First-principles data

r2SCAN+rVV10 gives the reaction SiH2Cl2(g) → SiH2Cl* + Cl* (dissociative adsorption) at the two atoms of one dimer (bare Si and bare Si) on Si(001)-(2×1) with all other surface sites capped by Cl (A = 2.36 nm² per surface cell) (remark: not checked against measurements) an adsorption energy before reaction (negative if bound) of -0.65 eV and a reaction energy (from the separated reactants to the product) of -2.28 eV.
RPBE//r2SCAN+rVV10 predicts that the reaction O-Si(nPr)(OMe)2* + H2O → O-Si(nPr)(OH)(OMe)* + MeOH (co-reactant's ligand exchange; following O-H* + Si(nPr)(OMe)3 → O-Si(nPr)(OMe)2* + MeOH; the grafted Si is bonded to one O of the surface) on α-cristobalite SiO2(101) with 4.9 single silanols per nm² (1.63 nm² cell) (remark: not checked against measurements) has an adsorption energy before reaction (negative if bound) of -0.33 eV, a reaction energy (from the separated reactants to the separated products) of -0.12 eV, a reaction energy (from the separated reactants to the separated products, at the best site found) of -0.16 eV, a reaction energy (from the separated reactants to the adsorbed products, before desorption) of -0.12 eV and a desorption energy of the gaseous product of 0.00 eV.
rev-vdW-DF2//r2SCAN+rVV10 predicts that the etch step (*Ge)(*GeH)(*Si)Si(OH) + HCl(g) → (*Ge)(*GeH)(*Si)SiCl + H2O(g) (HCl replacing OH) on Si0.5Ge0.5(100), with OH on each dimer's Si and H on its Ge, on alternate sides of the row (at the Si that starts bonded to O at 1.66, Si at 2.36, Ge at 2.40 and Ge at 2.47 Å, whose 1.66 Å bond breaks, 1.22 nm² cell) (remark: not checked against measurements; one random arrangement of the alloy) has an adsorption energy before reaction (negative if bound) of -0.47 eV, a reaction energy (from the separated reactants to the separated products) of -0.26 eV, a reaction energy (from the separated reactants to the adsorbed products, before desorption) of -0.63 eV and a desorption energy of the gaseous product of 0.37 eV.